DFT results

Crystal & Case & Theory & Remark & Internuclear distance of the oxygen-sulfur bond [angstrom] & Δz above the uppermost heavy atom of the adsorbate-free surface [angstrom] \\
\hline
Ir(111), with a quarter layer of O in fcc hollows (2×2) & O atom (in OS; bonded to S) of reacted SOCl2 (split into ClOS (on Ir and O) and Cl (on Ir)), coverage 0.98 per nm² & r2SCAN+rVV10 & other products may be lower & 1.43 & 2.1 \\